Computed values

[a search for surface states (r2SCAN)] Rb2PtI4Cl2 (I4/mmm): calculated part of the gap that surface states fill = 0.01 eV, calculated reach of filled surface states into the gap = 0.00 eV, calculated reach of empty surface states into the gap = 0.01 eV